Computed values

## reaction Al(N(CH3)2)3* → Al(N(CH3)2)2* + N(CH3)2* on Al-terminated RuAl(100) precovered with 1.9 PF3 per nm², slab area 1.61 × 10⁻¹⁴ cm² per cell
r2SCAN+rVV10//rev-vdW-DF2 results
remark: the same calculation in rev-vdW-DF2 missed its lab check on clean surfaces' barriers; only an estimate, as no saddle converged; a reactant or product has no intact minimum
saddle-point energy with respect to the gaseous reactant: -1.82 eV
ΔΔE_TS (covered − clean, each vs. gas phase): 0.36 eV

## dissociation of adsorbed HCHO into adsorbed CH2 and O on CH2CHCH2-precovered Ir(111) (2.9 CH2CHCH2 per nm²), slab area 1.03 × 10⁻¹⁴ cm² per cell
RPBE//rev-vdW-DF2 results
remark: any barrier to entering the layer is left out
saddle-point energy with respect to the gaseous reactant: 1.17 eV

## the reaction Ni(CO)4* → Ni(CO)3* + CO* on Ni/Si-terminated NiSi(111) precovered with 2.6 N(CH3)2 per nm², 1.16 nm² cell
rev-vdW-DF2 results
remark: this method missed its lab check on clean surfaces' barriers; the layer rearranges into a higher form than its reference, and a lower one may exist; any barrier to entering the layer is left out
saddle-point energy with respect to the gaseous reactant: -0.04 eV

## CuI* → Cu* + I* on Al-terminated θ-CuAl2(001) with 15.7 Al/nm² preadsorbed, slab area 1.46 × 10⁻¹⁴ cm² per cell
RPBE//rev-vdW-DF2 results
remark: the surface itself rearranges
saddle-point energy with respect to the gaseous reactant: -2.69 eV
ΔΔE_TS (covered − clean, each vs. gas phase): -0.56 eV

## dissociation of adsorbed CH3OH into adsorbed CH3O and H on CH2CHCH2-precovered Rh(211) (2.8 CH2CHCH2 per nm²), slab area 1.07 × 10⁻¹⁴ cm² per cell
optB88-vdW//rev-vdW-DF2 results
remark: the same calculation in rev-vdW-DF2 missed its lab check on clean surfaces' barriers; any barrier to entering the layer is left out
saddle-point energy with respect to the gaseous reactant: 0.04 eV

## reaction Ru(cymene)(tmm)* → Ru(cyclo[C(C(CH3)2)CHCHC(CH3)CHCH])(tmm)* + H* on Ru(0001) precovered with 7.5 CO per nm², 1.59 nm² cell, cymene: p-cymene, tmm: trimethylenemethane
RPBE//rev-vdW-DF2 results
remark: the barrier may be far too high, as the path may not begin at the reactant's lowest pose; any barrier to entering the layer is left out
saddle-point energy with respect to the gaseous reactant: 3.96 eV

## reaction CoCp(CO)2* → Co(cyclo[CCHCHCHCH])(CO)2* + H* on Co/Si-terminated CoSi(100) precovered with 6.4 Cl per nm², slab area 1.56 × 10⁻¹⁴ cm² per cell
optB88-vdW//rev-vdW-DF2 results
remark: the same calculation in rev-vdW-DF2 missed its lab check on clean surfaces' barriers; any barrier to entering the layer is left out
saddle-point energy with respect to the gaseous reactant: -0.51 eV

## the reaction MoF5* → MoF4* + F* on Mo(110) precovered with 10.7 CO per nm², 1.12 nm² cell
RPBE//rev-vdW-DF2 results
remark: any barrier to entering the layer is left out
saddle-point energy with respect to the gaseous reactant: 0.92 eV

## HI* → H* + I* on Si-terminated tetragonal WSi2(112) with 4.8 preadsorbed Cl atoms per nm², slab area 1.24 × 10⁻¹⁴ cm² per cell
rev-vdW-DF2 results
remark: this method missed its lab check on clean surfaces' barriers; any barrier to entering the layer is left out
saddle-point energy with respect to the gaseous reactant: 0.16 eV

## reaction Rh(CH2CHCH2)(CO)2* → Rh(CH2CHCH2)(CO)* + CO* on Si-terminated MnP-type RhSi(011) (axes b < a < c) precovered with 7.6 CH3 per nm², slab area 1.58 × 10⁻¹⁴ cm² per cell
r2SCAN+rVV10//rev-vdW-DF2 results
remark: the same calculation in rev-vdW-DF2 missed its lab check on clean surfaces' barriers; the barrier may be far too high, as the path may not begin at the reactant's lowest pose; the layer rearranges into a higher form than its reference, and a lower one may exist; the search may have missed a lower arrangement of the layer
saddle-point energy with respect to the gaseous reactant: -0.16 eV

## reaction Al(EtCp)I2* → Al(EtCp)I* + I* on Al-terminated Ni2Al3(10-11)
optB88-vdW//rev-vdW-DF2 results
remark: the same calculation in rev-vdW-DF2 missed its lab check
saddle-point energy with respect to the gaseous reactant: -3.00 eV

## the reaction Ni(tmeda)Cl2* → Ni(CH3N(CH2)CH2CH2N(CH3)CH3)Cl2* + H* on Al/Ni-terminated NiAl(110) precovered with 7.3 CH3 per nm², 1.64 nm² cell, tmeda: tetramethylethylenediamine
optB88-vdW//rev-vdW-DF2 results
remark: the same calculation in rev-vdW-DF2 missed its lab check on clean surfaces' barriers; any barrier to entering the layer is left out; further bonds break past the saddle
saddle-point energy with respect to the gaseous reactant: 0.03 eV